{"formula": "the reaction AlH(iPr-amd)* → AlH* + iPr-amd* on Al/Cu-terminated θ-CuAl2(101)", "case": "iPr-amd: N,N'-diisopropylacetamidinate", "xc": "harmonic transition-state theory on r²SCAN+rVV10//rev-vdW-DF2", "remark": "the same calculation in rev-vdW-DF2 missed its lab check on barriers", "base-10 logarithm of the forward reaction rate constant in s⁻¹ at 200 °C": 2.9, "base-10 logarithm of the forward reaction rate constant in s⁻¹ at 300 °C": 4.5, "base-10 logarithm of the forward reaction rate constant in s⁻¹ at 400 °C": 5.5, "log10 kb (s⁻¹ per site, unit coverages) at 300 °C": 7.0}
{"formula": "AlN(10-10) with NH2 and H coadsorbed one per site on all first-layer Al and N atoms respectively", "case": "band of the symmetric N-H stretch of weakly hydrogen-bonded NH2 bonded to Hf (one mode per cell) at the reacting site before the step N-H* + N-Hf(NH2)3* → (N)2Hf(NH2)2* + NH3 (earlier: HfCl4 binds at N-H and loses Cl as HCl, then NH3 replaces the grafted group's Cl with NH2, releasing HCl (three times)), cell area 0.9 nm²", "xc": "DFT (PBEsol)", "remark": "another conformer than in r2SCAN+rVV10", "ω_harm [cm⁻¹]": 3328}
{"formula": "acetic acid adsorbed on bare tetragonal SrTiO3(001), TiO2-ended", "case": "coverage 0.83 per nm², reacted: split into C2H3O2 (on Ti) and H (on O), 1 O-H bond opened", "xc": "ωB97M-V//r²SCAN+rVV10", "remark": "the real surface's reconstruction is left out; other products may be lower", "reactive adsorption energy from the gas (negative if exothermic) [eV]": -2.39}
{"formula": "(101) surface of α-cristobalite SiO2 with 4.9 NH2 groups per nm²", "case": "band of the antisymmetric N-H stretch of weakly hydrogen-bonded NH2 bonded to Hf and Si (one mode per cell) at the reacting site after the step N-H* + HfCl4 → N-HfCl3* + HCl, cell area 1.6 nm²", "xc": "DFT (PBEsol)", "remark": "not checked against measurements; one of several forms of this termination; the product may have lower forms", "IR band intensity per simulation cell (electric field along the surface normal) [km/mol]": 8.5}